{"formula": "monoclinic Au₄Ti", "sg": "C2/m", "xc": "LAK", "remark": "doubtful: it includes the strain energy of another functional's geometry", "energy difference ΔE with respect to the I4/m phase [meV/atom]": 38.72}